DFT results

PBE gives CCdTS (I-42m) (on the lattice of Cu2CdSnSe4) a mean nearest-neighbor separation of 2.511 angstrom and an avg. NN distance at the S site (4 neighbors) of 2.551 angstrom.
PBEsol predicts that IGZO (R3m) (+2.4% biaxial strain in the (0001) plane, other dimensions held) has a mean nearest-neighbor separation of 2.014 angstrom, a smallest first-neighbour distance of oxygen of 1.962 angstrom and a maximum first-shell bond length around oxygen of 2.232 angstrom.
PBEsol gives ScTaSbP (P-6m2) (+2.4% uniaxial strain along [1-100], other dimensions held) a mean nearest-neighbor separation of 2.610 angstrom, a smallest first-neighbour distance of tantalum of 2.488 angstrom and a maximum first-shell bond length around tantalum of 2.501 angstrom.
PBEsol gives ordered Sc0.5In0.5N (R-3m) (+2.4% biaxial strain in the (0001) plane, other dimensions held) a mean nearest-neighbor separation of 2.301 angstrom, a smallest first-neighbour distance of nitrogen of 2.281 angstrom and a maximum first-shell bond length around nitrogen of 2.359 angstrom.
PBE+D3(BJ) predicts that ZnAl2SnO6 (P-3m1) (+2% biaxial strain in the (0001) plane, other dimensions held) has a mean nearest-neighbor separation of 1.914 angstrom, a smallest first-neighbour distance of zinc of 2.143 angstrom and a maximum first-shell bond length around zinc of 2.143 angstrom.
PBE gives niobium dioxide (C2/m) (+2.25% biaxial strain in the (001) plane, other dimensions held) a mean nearest-neighbor separation of 1.966 angstrom, a smallest first-neighbour distance of niobium of 1.789 angstrom and a maximum first-shell bond length around niobium of 2.591 angstrom.
PBEsol gives a two-dimensional crystal of CoPd5Cl2 a mean nearest-neighbor separation of 2.568 angstrom, a thickness d from the bottommost to the topmost atom of 7.003 angstrom, a unit-cell edge length a of 3.840 angstrom and an avg. NN distance at the Cl site (4 neighbors) of 2.537 angstrom.
r2SCAN predicts that SnCdS2 (P4/mmm) (+3% uniaxial strain along [100], other dimensions held) has a mean nearest-neighbor separation of 2.810 angstrom, a smallest first-neighbour distance of tin of 2.810 angstrom and a maximum first-shell bond length around tin of 2.858 angstrom.